Simulation summary

H interstitial defect in the vicinity of the orthorhombic Hf0.5Zr0.5O2(100)/a-Al2O3 interface, orthorhombic Hf0.5Zr0.5O2, 0.2 Å from interface 2, O CN = 1 at q = +1, Al CN = 1 at q = -1
functional: TASK
remark: one site in one model; shallow levels aren't counted; its depth differs with its charge
preferred charge state with EF at the top of the valence band of orthorhombic Hf0.5Zr0.5O2: 1 e
stable charge q for EF at the CBM of orthorhombic Hf0.5Zr0.5O2: -1 e